Simulation summary

With PBEsol, we obtain for perovskite MgGeO3 (space group Pnma) a strong-absorption edge at α = 10 × 10⁴ cm⁻¹ of 4.077 eV, a reflectivity R(λ = 589 nm) of 12.37 %, an index of refraction at 589 nm of 2.085, an extinction coefficient at 589 nm of 0.000, an index of refraction at 193 nm of 2.118 and an extinction coefficient at 193 nm of 0.637. Measurements on MgGeO3 (phase not stated) find a refractive index of 1.741 (at 589 nm, least principal value).
Calculations on Cu2AlGaSe4 (space group I-4) with HLE17 yield a strong-absorption edge at α = 10 × 10⁴ cm⁻¹ of 2.308 eV, a reflectivity R(λ = 589 nm) of 25.16 %, an index of refraction at 589 nm of 2.995, an extinction coefficient at 589 nm of 0.215, an index of refraction at 193 nm of 2.596 and an extinction coefficient at 193 nm of 1.433.
With r2SCAN, we obtain for the hafnium oxide HfO2 (space group Pa-3) a strong-absorption edge at α = 10 × 10⁴ cm⁻¹ of 5.388 eV, a reflectivity R(λ = 589 nm) of 14.48 %, an index of refraction at 589 nm of 2.228, an extinction coefficient at 589 nm of 0.000 and an index of refraction at 193 nm of 2.876. Experiment gives HfO2 (phase not stated) a refractive index of 1.95 (infrared).
With PBEsol, we obtain for the barium ruthenium oxide BaRuO4 (space group I41/amd) a strong-absorption edge at α = 10 × 10⁴ cm⁻¹ of 3.012 eV, a reflectivity R(λ = 589 nm) of 14.45 %, an index of refraction at 589 nm of 2.189, an extinction coefficient at 589 nm of 0.255, an index of refraction at 193 nm of 1.918 and an extinction coefficient at 193 nm of 1.147.
Calculations on SrBiO3 (space group P21/c) (+3% biaxial strain in the (010) plane, other dimensions held) with PBEsol yield a strong-absorption edge at α = 10 × 10⁴ cm⁻¹ of 1.023 eV, a reflectivity R(λ = 589 nm) of 18.99 %, an index of refraction at 589 nm of 2.444, an extinction coefficient at 589 nm of 0.455, an index of refraction at 193 nm of 1.450 and an extinction coefficient at 193 nm of 1.314.
With r2SCAN, we obtain for Be2Zn2STe3 (space group Pmm2) a strong-absorption edge at α = 10 × 10⁴ cm⁻¹ of 3.266 eV, a reflectivity R(λ = 589 nm) of 23.79 %, an index of refraction at 589 nm of 2.904, an extinction coefficient at 589 nm of 0.009, an index of refraction at 193 nm of 2.050 and an extinction coefficient at 193 nm of 2.630.
With GW (G0W0 from HSE06), we obtain for BaPbAl4Se4Te4 (space group C222) (cell parameters taken from BaCaAl4Se4Te4) a strong-absorption edge at α = 10 × 10⁴ cm⁻¹ of 3.403 eV, a reflectivity R(λ = 589 nm) of 21.73 %, an index of refraction at 589 nm of 2.747, an extinction coefficient at 589 nm of 0.000, an index of refraction at 193 nm of 2.176 and an extinction coefficient at 193 nm of 2.069.
With mTASK, we obtain for CaTiP2O8 (space group C2/m) (+3.6% biaxial strain parallel to (100)) a strong-absorption edge at α = 10 × 10⁴ cm⁻¹ of 4.072 eV, a reflectivity R(λ = 589 nm) of 7.711 %, an index of refraction at 589 nm of 1.769, an extinction coefficient at 589 nm of 0.000, an index of refraction at 193 nm of 1.566 and an extinction coefficient at 193 nm of 0.539.
Calculations on the calcium hafnium platinum oxide Ca4HfPtO8 (space group P2/m) (-3% biaxial strain parallel to (010)) with PBEsol yield a strong-absorption edge at α = 10 × 10⁴ cm⁻¹ of 3.175 eV, a reflectivity R(λ = 589 nm) of 17.10 %, an index of refraction at 589 nm of 2.410, an extinction coefficient at 589 nm of 0.016, an index of refraction at 193 nm of 2.270 and an extinction coefficient at 193 nm of 1.123.
Calculations on Mg2ZnS2Se (space group I4mm) with r2SCAN yield a strong-absorption edge at α = 10 × 10⁴ cm⁻¹ of 3.567 eV, a reflectivity R(λ = 589 nm) of 22.62 %, an index of refraction at 589 nm of 2.814, an extinction coefficient at 589 nm of 0.027, an index of refraction at 193 nm of 2.726 and an extinction coefficient at 193 nm of 2.075.
With TPSSh, we obtain for ZnN6 (space group C2) (at 2 GPa) a strong-absorption edge at α = 10 × 10⁴ cm⁻¹ of 4.730 eV, a reflectivity R(λ = 589 nm) of 11.43 %, an index of refraction at 589 nm of 2.021, an extinction coefficient at 589 nm of 0.000, an index of refraction at 193 nm of 2.736 and an extinction coefficient at 193 nm of 1.951.
Calculations on the potassium gold copper telluride K2AuCuTe2 (space group C2/m) with PBE0-1/3 yield a strong-absorption edge at α = 10 × 10⁴ cm⁻¹ of 3.534 eV, a reflectivity R(λ = 589 nm) of 15.81 %, an index of refraction at 589 nm of 2.320, an extinction coefficient at 589 nm of 0.000, an index of refraction at 193 nm of 2.006 and an extinction coefficient at 193 nm of 1.356.